First-principles data

Ca-Y-Pt-Sn compound CaYPt₄Sn₂ (P6̄m2), (112̄0) slab, 9.0 Å film by HSE (remark: doubtful) => D(E) averaged from about 0.2 eV below to about 0.2 eV above EF 0.358 states/eV per atom
lanthanum platinum nitride (La₂PtN₂) (I4/mmm), (001) slab, 12.6 Å film by GGA-PBEsol => work function φ 2.50 eV
Sc3As2S (Immm), (010) surface, 8.0 Å film by HSE => D(E) averaged from about 0.2 eV below to about 0.2 eV above EF 0.260 states/eV per atom
zirconium tantalum nitride (ZrTaN₃) (Pnma), Hf replacing Ta, 1 in 8 by HSE => calculated largest energy gap near the Fermi level 0.421 eV, calculated ε(lowest unoccupied) − ε(highest occupied) 0.000 eV
Mg-Ta-Rh compound MgTaRh₂ (P4/mmm) by PBEsol+SOC => volume 15.4 A^3/atom
yttrium palladium telluride (Y₅PdTe₄), slab cut parallel to the (110) plane, about 13 Å thick (on the ordered crystal's own axes) by r²SCAN => work function φ 3.37 eV
Ti-Mn-Co compound Ti₅Mn₄Co (P4/mmm) by SevenNet-l3i5 (machine-learned potential) => volume 13.1 A^3/atom
barium tin telluride (BaSn₂Te₃) (C2/c), (100) slab, 14.0 Å film by r²SCAN => ionisation energy 5.54 eV